{"formula": "gaseous AlMe2(OSiMe3)", "case": "name: dimethyl(trimethylsiloxo)aluminium", "xc": "ωB97M-V//ωB97X-D3(BJ)", "cation relaxation energy (E_relaxed − E_neutral geometry) [eV]": -0.63}
{"formula": "gaseous InMe3", "case": "name: trimethylindium (TMIn)", "xc": "ωB97M-V//ωB97X-D3(BJ)", "cation relaxation energy (E_relaxed − E_neutral geometry) [eV]": -1.06}